* Sc6HfZrO2 (scandium hafnium zirconium oxide) (space group #8): WC (remark: doubtful: it includes the strain energy of another functional's geometry) formation energy -1.28 eV per atom
* Y5AgSe8 (yttrium silver selenide) (space group #82), +1.12% [001]/[100] shear strain: HSE calculated E_g^dir 2.602 eV, median optical excitation energy 5.268 eV